Computed values

## lead sesquioxide(01-18) surface (space group R-3), terminated by a half layer of O, with Pb, a half layer of O and Pb beneath, from the bulk band edges
HSE06 results
E_vac − E_CBM: 3.5 eV

## cubic potassium manganese fluoride(210) surface, terminated by a half layer of KF, with MnF2 beneath
r²SCAN+U results
shift of the outer F atoms toward the vacuum, relative to the slab midplane: -0.28 Å
shift of the outer K atoms toward the vacuum, relative to the slab midplane: -0.31 Å

## Te2O3F2 (space group P-1), interstitial F
r²SCAN+rVV10 with HSE06 band edges results
ε(1-/1+) − Ev: 2.02 eV
Ec − ε(1-/1+): 2.64 eV

## antimony telluride (space group C2/m), Zr_Sb, Wyckoff 4i, x = 0.24, y = 0, z = 0.68, growth conditions giving the defect its lowest formation energy
r²SCAN+rVV10 with HSE06 band edges results
remark: further charges may be stable
E_form at the VBM (q = +1): 0.29 eV
E_form at the VBM (q = -1): 1.27 eV
E_form at the VBM (q = -2): 2.00 eV
E_form at the VBM (q = -3): 2.74 eV

## cubic zinc indium sulfide (space group Fd-3m), Va_In, defect formation energy minimized over growth conditions
r²SCAN with HSE06 band edges results
remark: further charges may be stable
energy of defect formation with the Fermi level at the gap centre: 2.63 eV

## sphalerite zinc selenide, Se_Zn, defect formation energy minimized over growth conditions
r²SCAN with HSE06 band edges results
E_form at the VBM (q = +2): 0.91 eV
E_form at the VBM (q = +1): 1.12 eV
E_form at the VBM (q = 0): 1.79 eV
E_form at the VBM (q = -1): 3.58 eV
E_form at the VBM (q = -2): 5.49 eV

## hollandite-type AgMn4O8(310) surface, O-terminated, with 2 O beneath
r²SCAN results
electron work function: 6.5 eV

## MgHgZn2S4 (space group I-42m), Hg vacancy
HSE06 results
remark: further charges may be stable
ε(0/2+) − Ev: 0.66 eV
Ec − ε(0/2+): 2.01 eV
ε(2-/0) − Ev: 1.14 eV
Ec − ε(2-/0): 1.54 eV